Calculated properties

Task: estimate the PBEsol+D3(BJ) result for the B1 C5 Li1 (010) surface (space group Amm2) (slab thickness = 11.5 Å) (remark: doubtful: it includes the strain energy of another functional's geometry).
Answer: γ_surf 3.84 J/m^2

Task: estimate the DFT (PBEsol) result for the ordered CoGe0.5Si0.5 (100) surface (space group P21) (slab thickness = 4.5 Å).
Answer: γ_surf 1.72 J/m^2

Q: What does CHGNet 0.3.0 (machine-learned potential) give for the B2 Co1 Fe3 (110) surface (space group Fmm2) (slab thickness = 5.4 Å)?
A: The γ_surf is 1.61 J/m^2.

Task: estimate the DFT-LDA result for the rutile-type IrO2 (001) surface (slab thickness = 6.4 Å).
Answer: γ_surf 3.18 J/m^2

Q: What does PBEsol+U give for the O4 Sn1 Ti1 (100) surface (space group Pmn21) (slab thickness = 7.7 Å) (remark: doubtful: it includes the strain energy of another functional's geometry)?
A: The γ_surf is 1.94 J/m^2.

Task: estimate the DFT (PBE) result for the Bi1 Ga1 Zr2 (010) surface (space group Amm2) (slab thickness = 5.9 Å) (remark: doubtful: it includes the strain energy of another functional's geometry).
Answer: γ_surf 1.39 J/m^2

Q: What does PET-MAD-S 1.6 (machine-learned potential) give for the (010) surface of FeB-type TiSi (space group Pnma) (7.2 Å film)?
A: The γ_surf is 2.05 J/m^2.

Q: What does PW91 give for the Ba1 P1 Se3 (010) surface (space group P21/c) (slab thickness = 16.3 Å) (remark: doubtful: it includes the strain energy of another functional's geometry)?
A: The γ_surf is 0.39 J/m^2.